Formula; Space group; System; Theory; Remark; Result
interstitial H near the interface of amorphous ZrO2 on amorphous SiO2; -; 1.3 Å into the amorphous SiO2 from interface 1, bonded to 1 O at charge +1, bonded to 1 Si at charge -1; DFT (r2SCAN); "one site in one model; one charge is only metastable; the H stays a proton, with its electrons on the stack's own atoms; the same calculation in HSE06 missed its lab check"; transition level above valence band of amorphous ZrO2 (+1/0) 4.46 eV
the reaction Mo(NH2)I* → MoI* + NH2* on Mo/N-terminated β-Mo2N(001); -; -; harmonic transition-state theory on RPBE//rev-vdW-DF2; -; log10 of the backward rate constant in s⁻¹ (300 °C, per site at unit coverages) 10.7
pristine Ru(0001); -; "Al atom (in AlCl2; bonded to 2 Cl, and to 3 Ru of the surface) of reacted AlCl3 (split into AlCl2 (on Ru) and Cl (on Ru)), coverage 0.99 per nm²"; r2SCAN on r2SCAN+rVV10 geometries; other products may be lower; "Bader charge of Al (ground state) 2.01 e; Bader charge of Al (with the core hole, counting its charge) 1.25 e; adsorbate's gain of Bader electrons with the core hole (which overstates the charge transfer) 1.58"
W at the metal/ceramic-type coincidence boundary joining Rh(111) to the Si-terminated (111) face of 3C-SiC; -; one solute atom per 0.75 nm², matched at 4:3 surface cells, rotated by 30°, SiC strained by 0.7% and 0.7%; RPBE; "not checked against measurements; an idealized interface, with no sites tried inside the SiC"; segregation energy from a substitutional site in bulk Rh (negative if bound) (most stable site) -0.07 eV
diamond cubic elemental silicon; Fd-3m; complex formed by a fluorine interstitial and a substitutional gold dopant (F_i–Au_Si), charge 0, spin 1, about Cs symmetry, nucleus: Si with 4 Si at 2.34 to 2.36 Å, 3.73 Å from the atom with the most spin, mean of 2 alike; DD-PBE0 on HSE06 geometries; "the ground state is unsure; the isotropic part lacks core polarization"; "isotropic ²⁹Si hyperfine coupling a -15.3 MHz; axial ²⁹Si hyperfine coupling b (A∥ = a + 2b) -2.47 MHz"
Si0.5Ge0.5(100)-(2×1), with one H on each dimer atom; -; "O atom (in C3H7O2; bonded to C, and to Si of the surface) of reacted EtCOOH (turned into C3H7O2 (with H from the slab, on Si)), coverage 0.82 per nm²"; r2SCAN on r2SCAN+rVV10 geometries; "one random arrangement of the alloy; other products may be lower"; "Bader charge of O (ground state) -1.40 e; Bader charge of O (with the core hole, counting its charge) -0.82 e; adsorbate's gain of Bader electrons with the core hole (which overstates the charge transfer) 0.21"
indium gallium zinc oxide (InGaZnO4); P2/m; complex formed by a zinc monovacancy and a nitrogen substitutional on oxygen (V_Zn–N_O), Ga and Zn ordered in rows, charge -2, spin 1/2, on the O site with 2 Ga and 2 Zn at a mean 2.03 Å, about Cs symmetry, nucleus: O with 1 Ga at 2.06 Å and 3 In at 2.18 to 2.20 Å, 2.79 Å from the atom with the most spin, mean of 2 alike; PBEsol on HSE06 geometries; -; "isotropic ¹⁷O hyperfine coupling a -6.83 MHz; axial ¹⁷O hyperfine coupling b (A∥ = a + 2b) -4.89 MHz; quadrupole coupling eQVzz/h of ¹⁷O -0.70 MHz; net spin on the atom (in its Voronoi cell) 0.028 electrons"
ML NbOBr2 (structure type: NbOI2); -; at -4% biaxial strain, relaxed from a polar start; DFT (LDA); "not checked against measurements; it has no polar well"; "valence band maximum relative to the vacuum above -5.810 eV; conduction band minimum relative to the vacuum above -5.183 eV"
monoclinic hafnium dioxide; P21/c; sulfur substitutional on oxygen (S_O), charge +3, spin 1/2, on the O site with 3 Hf at a mean 2.08 Å, about C1 symmetry, nucleus: Hf with 7 O at 2.02 to 2.24 Å and 1 S at 3.23 Å, 3.23 Å from the atom with the most spin; hybrid DFT (HSE06); "this charge is never the stable one; the isotropic part lacks core polarization"; "isotropic ¹⁷⁷Hf hyperfine coupling a 7.56 MHz; axial ¹⁷⁷Hf hyperfine coupling b (A∥ = a + 2b) 1.03 MHz"
hcp strontium; P63/mmc; r2SCAN structure; r2SCAN + spin-orbit coupling + Boltzmann transport with a constant mean free path; not checked against measurements; "transverse orbital magnetoresistance Δρ/ρ (averaged over three axes, with field times mean free path at 100 T nm) 3.8 %; transverse orbital magnetoresistance Δρ/ρ (averaged over three axes, with field times mean free path at 1000 T nm) 88 %; longitudinal orbital magnetoresistance Δρ/ρ (averaged over three axes, with field times mean free path at 100 T nm) 1.4 %; longitudinal orbital magnetoresistance Δρ/ρ (averaged over three axes, with field times mean free path at 1000 T nm) 30 %"
Si27C18O45H54 model of organosilicate glass (SiCOH) with a methyl-to-silicon ratio of 2:3; -; one Kr atom, at one cell's lowest site, centred 2.87 Å from the nearest atom of the undisturbed glass, closest contact Kr to H 2.97 Å, at rest; r2SCAN+rVV10; the glass is a bond-switching model; "Bader charge of Kr 0.00 e; largest displacement of an atom of the glass 1.85 Å; strain energy of the glass 0.02 eV"
bare TiN(100) surface; -; "reaction RuCp2 → C10H9Ru* + H* (by C-H scission, on the surface's metal atoms; RuCp2 = bis(cyclopentadienyl)ruthenium) at a full inhibitor layer of aniline (bound by aniline → C6H6N* + ½ H2; 4.5 per nm²), less one molecule per cell,, 1.78 nm² cell, gas at 10 Pa"; transition-state theory on r2SCAN+rVV10; "not checked against measurements; an unconfirmed saddle; other bonds change too; with estimated vibrations"; log10 of the reverse rate constant in s⁻¹ (250 °C) 11.1
the fcc Rh(111) / Al-terminated θ-CuAl2(110) junction; -; listed from the bottom up, matched at 3:1 surface cells, strained by up to 2.6%, close-packed rows parallel; DFT (PBEsol); "the same calculation in r2SCAN missed its lab check; an idealized interface"; work of adhesion (between the lower Rh and the upper CuAl2) 3.92 J/m²
cation–anion co-doped tetragonal ZrO2 (P42/nmc) with Ga on 3.12% of cation sites and F on 1.56% of anion sites; -; stress-free, one quasi-random Zr31GaO63F cell; hybrid DFT (HSE06); not checked against measurements; "shortest edge of the pseudocubic cell 5.074 Å; middle edge of the pseudocubic cell 5.074 Å; longest edge of the pseudocubic cell 5.217 Å"
tetragonal (P42/nmc) ZrO2 with Tb on 6.25% of the cation sites and compensating vacancies on 1.56% of the O sites; -; stress-free, one quasi-random Zr30Tb2O63 cell; hybrid DFT (HSE06); not checked against measurements; "shortest edge of the pseudocubic cell 5.095 Å; middle edge of the pseudocubic cell 5.102 Å; longest edge of the pseudocubic cell 5.185 Å"
ZrO2 with the monoclinic P21/c structure and dual cation substitution by In (3.12%) and Ta (3.12%); -; stress-free, one quasi-random Zr30InTaO64 cell; r2SCAN+rVV10; -; "effective coordination number of In 6.6; mean bond length of In 2.196 Å; effective coordination number of Zr 6.7; mean bond length of Zr 2.141 Å; effective coordination number of Ta 6.6; mean bond length of Ta 2.045 Å"